Crystal & Space group & Case & Method & Defect formation energy [eV] \\
\hline
orthorhombic OsB2 & Pmmn & neutral B vacancy, 24-atom cell, B-rich & PET-OMAD-S (machine-learned potential) & 1.50 \\